First-principles data

Within r²SCAN+rVV10, Pb_{Sb} in Nb₃Sb₂Te₅ in I4̄3m (sublattice concentration 1/8) is found to have a M_tot per cell of 1 Bohr magnetons and a highest spin magnetic moment among all atomic sites of 0.186 Bohr magnetons.

Neutral V_{Fe} in ZrFe in Pm3̄m (cell size N_atoms = 32) was studied in GGA-PBEsol (remark: doubtful), where its M_tot per cell equals 0.566 Bohr magnetons.

Within LDA, Bi_{Se} (site 1 of 2) in Cu₃PS₂Se₂ in Pmn2₁ (sublattice concentration 1/8) (remark: doubtful) is found to have a M_tot per cell of 0.412 Bohr magnetons and a highest spin magnetic moment among all atomic sites of 0.085 Bohr magnetons.

As substituting for O (3-fold site) in Ca4Al6O13 in I-43m (1 in 26) was studied in LDA, where its M_tot per cell equals 1 Bohr magnetons and its highest spin magnetic moment among all atomic sites equals 0.784 Bohr magnetons.